1. CoCu2Al3 (C2/m): DFT-PBEsol computed band gap 0.00 eV
2. MoV2S6 (R-3), +1.6% [11-20] uniaxial strain: r²SCAN+rVV10 computed band gap 0.00 eV
3. TaNbRu3Co3 (P4mm): hybrid DFT (HSE06) computed band gap 0.00 eV
4. elpasolite-type Cs2AgInF6: hybrid DFT (HSE06) computed band gap 4.21 eV